Simulation summary

HSE06 ΔSCF run on Si(001)–SiO2 interface model 2, Si atom (bonded to 3 Si at 2.35 to 2.39 Å; 0.0 Å from the defect's centre; 0.9 Å into the Si from the interface) at a Si dangling bond (backed by three Si, a centre of the Pb family) (charge -1; 0.9 Å into the Si from the interface) in a stack (remark: atoms' shifts narrowly missed their lab check; one small model of the interface; the frozen core made Si's shifts 12% too large in test molecules) finished: core-level Si 2p binding-energy shift (relative to the same atom without the defect) = -1.62 eV